monoclinic NiZr<sub>7</sub>Si<sub>8</sub> (Pm, #6), in the Ti<sub>7</sub>NiSi<sub>8</sub> lattice by LDA → density of electronic states g(E) within roughly 0.4 eV on either side of the Fermi level 0.454 states/eV per atom
Au2AgSn3 (R-3c), on the lattice of Au2CuSn3 by PBE → density of electronic states g(E) within roughly 0.4 eV on either side of the Fermi level 0.358 states/eV per atom
rhombohedral Au<sub>4</sub>Th<sub>3</sub> (R-3, #148) by r2SCAN → density of electronic states g(E) within roughly 0.4 eV on either side of the Fermi level 0.884 states/eV per atom
WRu (P4/mmm) by LDA+SOC → density of electronic states g(E) within roughly 0.4 eV on either side of the Fermi level 0.919 states/eV per atom
Mo2V2S7Te (P3m1) by PBE+D3(BJ) → density of electronic states g(E) within roughly 0.4 eV on either side of the Fermi level 0.358 states/eV per atom, DOS spin polarization near E<sub>F</sub> -25.58 %, largest atomic spin magnetic moment 0.748 μ_B
anti-Th3P4-type La<sub>4</sub>Sb<sub>3</sub>, uniaxial strain ∥ [111]: -0.8% by PBE → density of electronic states g(E) within roughly 0.4 eV on either side of the Fermi level 0.954 states/eV per atom, E(ε) − E(0) 0.385 meV/atom, longitudinal stress in uniaxial tension (+) or compression (−) -0.473 GPa
ζ-Fe2N-type W<sub>2</sub>C, -0.8% (001) biaxial strain by PBE → density of electronic states g(E) within roughly 0.4 eV on either side of the Fermi level 0.483 states/eV per atom, E(ε) − E(0) 3.136 meV/atom, avg. in-plane stress (+ = tension) -4.898 GPa
rhombohedral VLi<sub>8</sub>O<sub>6</sub> (R-3, #148), +2.25% (0001) biaxial strain by PBE (remark: doubtful: the average over energy may be far from the value at the Fermi level itself, and can even change the other way) → density of electronic states g(E) within roughly 0.4 eV on either side of the Fermi level 0.225 states/eV per atom